Computed values

| compound | symmetry | functional | remark | mixing enthalpy with respect to Cc Cd₂MgS₃ and Cc Cd₂ZnS₃ [meV per atom] |
|---|---|---|---|---|
| Cd₄MgZnS₆ | No. 1 | DFT-LDA | doubtful: it includes the strain energy of another functional's geometry | 2.617 |